crystal	symmetry	case	functional	average volume per atom [Å³ per atom]
Zr3Mo3Bi2	R32	-3% biaxial strain in the (0001) plane	PET-MAD-S 1.6 (machine-learned potential)	18.9
monoclinic Pt8Ge3Si5	Pm	-1% (001) biaxial strain	SevenNet-l3i5 (machine-learned potential)	16.0
orthorhombic YZnIn	Imma	-	PBE	22.4
tetragonal In7AlN8	P-42m	-	r2SCAN	14.9